Calculated properties

GaSnSbO6 (space group P-31c)
functional: DFT-r2SCAN
field gradient Vzz (Sb): 3.44 ×10²¹ V/m²
field gradient's asymmetry (Sb): 0.00
quadrupole coupling size (Sb): 45.1 MHz
highest NQR line (Sb): 13.5 MHz
field gradient Vzz (O): -11.5 ×10²¹ V/m²
field gradient's asymmetry (O): 0.61

Na2MnNpCl8 (space group P2/m)
functional: DFT-HSE06
calculated least direct gap: 2.43 eV